Computed values

Task: estimate the r2SCAN+rVV10 result for YbCrSb (#129).
Answer: largest atom-resolved magnetic moment 3.75 μB, saturation magnetic polarisation Js 0.00 T, Fermi-level spin polarization magnitude 0.00 % and energy of the lowest non-ferromagnetic order relative to the ferromagnetic state -466 meV per magnetic atom

Task: estimate the r2SCAN meta-GGA result for Ga7B3 (#2).
Answer: heat of formation 0.07 eV/atom

Task: estimate the r2SCAN meta-GGA result for C14 Laves phase Mg2Cu3Si.
Answer: calculated bandgap 0.00 eV

Q: What does r2SCAN meta-GGA give for ε-Fe2N (P-31m)?
A: The ρ_calc is 6.90 g cm⁻³, the atomization energy per atom is 4.71 eV/atom and the Fermi-level density of states is 0.469 per eV per atom.
In the lab, Fe2N (phase not stated) shows a density of 7.08 g/cm³ (X-ray density).

Task: estimate the r2SCAN meta-GGA result for η-carbide-type Ti4Cu2O (remark: the magnetic order is undecided).
Answer: total magnetic moment per atom 0.32 Bohr magnetons per atom

Task: estimate the r2SCAN meta-GGA result for ScMo2Re2C4 (#164).
Answer: total magnetic moment per atom 0.00 Bohr magnetons per atom

Q: What does r2SCAN meta-GGA give for Ti2FeCoSi (Imm2)?
A: The calculated bandgap is 0.00 eV.

Task: estimate the r2SCAN meta-GGA result for CuMoO4 (copper molybdate) (#12).
Answer: largest atom-resolved magnetic moment 0.66 μB, saturation magnetic polarisation Js 0.00 T and energy of the lowest non-ferromagnetic order relative to the ferromagnetic state -7 meV per magnetic atom

Q: What does r2SCAN+rVV10 give for SnSiO4 (C2)?
A: The volume is 12.5 Å3/atom.

Q: What does r2SCAN+rVV10 give for CuTiS2 (#194) (remark: the magnetic order is undecided)?
A: The largest atom-resolved magnetic moment is 0.70 μB, the saturation magnetic polarisation Js is 0.19 T, the Fermi-level spin polarization magnitude is 18 % and the energy of the lowest non-ferromagnetic order relative to the ferromagnetic state is 0.0 meV per magnetic atom.

Task: estimate the r2SCAN meta-GGA result for the (112) surface of Fe5B2P (I4/mcm).
Answer: surface formation energy 2.17 J m-2

Task: estimate the r2SCAN meta-GGA result for NaMoRe2O6 (#2).
Answer: heat of formation -1.77 eV/atom